Simulation summary

Calculations on La2HfO5 [Cmcm] with DFT-r2SCAN yield an absolute value of eQV_zz/h at the hafnium nucleus of 1584 MHz and a max. NQR freq. (Hf) of 307 MHz.
Calculations on thallium bismuth indium selenide (Tl₃Bi₂InSe₆) [C2/m] with r²SCAN+rVV10 yield an absolute value of eQV_zz/h at the indium nucleus of 33.9 MHz and a max. NQR freq. (In) of 5.59 MHz.